Simulation summary

- Li7NbO6 (R3): r2SCAN meta-GGA calculated band gap of the nonpolar reference structure 2.10 eV